First-principles data

CuLa3Ge3 (space group Imm2, #44) | r2SCAN | ΔH_f -0.83 eV per atom
AlZn2AgO4 (space group Pmn21, #31) | r2SCAN+rVV10 | ΔH_f -1.86 eV per atom
Ga4Sb2O9 (space group Pbam) | r2SCAN | ΔH_f -1.86 eV per atom
VCdAgO4 (space group Pnma, #62) | r2SCAN | ΔH_f -1.76 eV per atom
AlMg28Cu2BiO32 (space group Cmmm, #65) | r2SCANh | ΔH_f -2.73 eV per atom
BiScCa (space group I4/mmm, #139), treated as non-magnetic | r2SCAN+rVV10 | ΔH_f -0.80 eV per atom
ScAl15Si8Se8 (space group C2) | r2SCANh | ΔH_f -0.40 eV per atom
wurtzite-stannite CdCu2GeS4 | r2SCANh | ΔH_f -0.56 eV per atom
Zn2MgN2 (space group P-3m1, #164) | r2SCAN | ΔH_f -0.33 eV per atom
AlLiO2 (space group P41212, #92) | r2SCAN | ΔH_f -2.96 eV per atom; vs experimental value: formation enthalpy -1188.7 kJ/mol (γ, 298.15 K, solution calorimetry)
MoNb (space group Fd-3m, #227) | r2SCAN | ΔH_f -0.09 eV per atom
Ni2CdTeO6 (space group R3, #146) | r2SCAN+U | ΔH_f -1.30 eV per atom